Simulation summary

monoclinic RbLiZnO₂ (#12) was studied in HISS, where its calculated smallest direct gap equals 4.662 eV. trigonal Fe₂Co₃Ga (#164) was studied in GGA-PBEsol, where its magnetization M equals 1.60 Bohr magnetons per atom.